According to LDA, a (100)-oriented film of SrZn₂As₂ (slab thickness of about 8 Å, surface indexed in the ordered cell) has an E_vac − E_CBM of 3.48 eV.

At the PBEsol level, a Cl substitutional on P (Cl_P) (site 1 of 5) in beryllium diphosphide (BeP₂) in C2/c, No. 15 (1 out of 48) (remark: doubtful: the moment doesn't fit the electron count, so bands are partly filled on this k-mesh) shows a cell spin magnetic moment of 0.744 μ_B and a maximum spin magnetic moment on a single atom of 0.106 μ_B.

According to PBEsol, a neutral Ga-on-Hf antisite (Ga_Hf) in Hf₂MoGa₅ in I4/mmm, No. 139 (32-atom simulation cell, with respect to the elemental phases) has a defect formation energy of 1.61 eV.

According to PBEsol, Pt substituting for Ni (site 4 of 4) in Ni9GeSb2 in P4/mmm (11.1% Pt) has an electronic density of states near the Fermi level (within about 0.4 eV) of 0.691 states/eV per atom.

According to RS-DDH, a Cl substitutional on O (Cl_O) (site 2 of 5) in K₂MgH₄Cr₂O₁₀ in P-1, No. 2 (1 out of 20) has a calculated maximum bandgap in the neighbourhood of the Fermi energy of 4.645 eV, a calculated ε(lowest unoccupied) − ε(highest occupied) of 4.645 eV, a cell spin magnetic moment of 1 μ_B and a maximum spin magnetic moment on a single atom of 0.790 μ_B.

At the r2SCAN+rVV10 level, TaS2 in R-3m shows a unit cell dimension a of 3.365 Å and a lattice parameter c of 36.09 Å. Experiment gives TaS2 (R-3m) a = 3.32 Å (γ, C19 type, X-ray diffraction).

According to r2SCAN-L, a Zn substitutional on Ga (Zn_Ga) in Mg₃GaSn₄ in Pmmm, No. 47 (1 out of 4) (remark: doubtful) has an electronic density of states near the Fermi level (within about 0.4 eV) of 0.392 states/eV per atom.

According to HSE06, the NiCuAl₂(110) surface in Fm-3m, No. 225 (6.2 Å thick film) (remark: doubtful) has a vacuum work function of 4.74 eV.

According to mBEEF, a Sb substitutional on Pb (Sb_Pb) (site 4 of 4) in MgPb₄S₂Se₃ in Cm, No. 8 (1 out of 12) (remark: doubtful: it includes the strain energy of another functional's geometry) has a substitution energy of 1.72 eV.

According to r2SCAN, OsBiSe in P21/c has a unit cell dimension a of 6.573 Å, a cell length b of 6.451 Å, a lattice parameter c of 6.585 Å, a ρ_calc of 12.37 g cm⁻³, a ⟨dNN⟩ of 2.545 Å and a cell angle beta (conventional cell) of 113.2 deg. In experiments on OsBiSe (P21/c), the density is 12.54 g/cm³ (arsenopyrite type, 298 K, X-ray density).

According to r2SCAN+SOC, the BaGeAs(11-20) surface in P-6m2, No. 187 (4.6 Å thick film) (remark: doubtful: it includes the strain energy of another functional's geometry) has a surface energy σ of 0.39 J m⁻².

At the HSE06+D3(BJ) level, a neutral vacancy on the H sublattice (V_H) (site 2 of 3) in LiH₃NI in P2₁, No. 4 (supercell of 48 atoms) (remark: doubtful) shows a calculated maximum bandgap in the neighbourhood of the Fermi energy of 2.746 eV.

At the PBEsol level, a Co substitutional on Rh (Co_Rh) (9-fold site) in Rh₂Al₅ in P6₃/mmc, No. 194 (1 out of 8) shows an electronic density of states near the Fermi level (within about 0.4 eV) of 0.193 states/eV per atom.

According to LDA, a Sb substitutional on Si (Sb_Si) (5-fold site) in ZrNi₂Si₃ in C2/m, No. 12 (1 out of 24) (remark: doubtful: it includes the strain energy of another functional's geometry) has a substitution energy of 1.48 eV.

At the MACE-MPA-0 (machine-learned potential) level, Lu2Ge2O7 in C2/m shows a ΔEf of -2.82 eV atom⁻¹.

According to HSE06, an As substitutional on Te (As_Te) in Pd₂MnTe₄ in I4₁/amd, No. 141 (1 out of 16) has an electronic density of states near the Fermi level (within about 0.4 eV) of 0.457 states/eV per atom, a spin polarization ratio near the Fermi energy of -13.58 %, a cell spin magnetic moment of 15.63 μ_B and a maximum spin magnetic moment on a single atom of 4.494 μ_B.